Computed values

ScSb2Se2S2Br (C2/m, no. 12) | r²SCAN+D3(BJ) (remark: without LO-TO splitting) | highest optical phonon frequency at Γ: 296 cm-1
KCsO (P4/nmm) | r²SCAN (remark: without LO-TO splitting) | highest optical phonon frequency at Γ: 347 cm-1
Zr2N2O (I4/mmm, no. 139) | GGA-PBEsol (remark: without LO-TO splitting) | highest optical phonon frequency at Γ: 757 cm-1
Cu2ZnSiS2Se2 (Fmm2), -1% biaxial strain in the (001) plane | MACE-MPA-0 (machine-learned potential) (remark: without LO-TO splitting) | highest optical phonon frequency at Γ: 424 cm-1
Ag2BC2 (I4/mmm, no. 139) | PET-OMat-S (machine-learned potential) (remark: without LO-TO splitting) | highest optical phonon frequency at Γ: 1479 cm-1
Y2Ge2O7 (C2/m, no. 12), (001)-plane biaxial strain: +2%, cell clamped out of plane | HSE (remark: without LO-TO splitting) | highest optical phonon frequency at Γ: 942 cm-1
Mn2B2Si (Cmmm), -1.6% biaxial strain in the (001) plane | HSE (remark: without LO-TO splitting) | highest optical phonon frequency at Γ: 1011 cm-1
NbTiGeSi3 (C2, no. 5) | PET-OMat-S (machine-learned potential) (remark: without LO-TO splitting) | highest optical phonon frequency at Γ: 388 cm-1